rev-vdW-DF2//r2SCAN+rVV10 gives the reaction N-H* + YCp3 → N-Y(C5H5)2* + CpH (first ligand exchange) on β-Si3N4(0001) surface with 6.0 NH2/nm² and 6.0 NH/nm² (simulation cell of area 1.50 nm²) (remark: r2SCAN+rVV10 missed its lab check on barriers) an energy barrier relative to the adsorbed reactants of 1.62 eV, a transition state energy ETS referenced to the non-interacting reactants of 0.71 eV, an activation barrier for the reverse reaction, starting from the adsorbed products of 0.66 eV and an overall barrier Eb (biggest climb from any state to a downstream state, up to and including desorption) of 1.62 eV. RPBE//r2SCAN+rVV10 gives the reaction O-SiH3* + tBuOH → O-SiH2(OtBu)* + H2 (co-reactant's ligand exchange; following O-H* + SiH3(NiPr2) → O-SiH3* + HNiPr2; the grafted Si is bonded to one O of the surface) on (101) surface of α-cristobalite SiO2 with 4.9 Q³ silanols per nm² (simulation cell of area 1.63 nm²) (remark: r2SCAN+rVV10 missed its lab check on barriers; a higher saddle may lie on the way) an energy barrier relative to the adsorbed reactants of 1.86 eV, a transition state energy ETS referenced to the non-interacting reactants of 1.52 eV and an activation barrier for the reverse reaction, starting from the adsorbed products of 2.12 eV.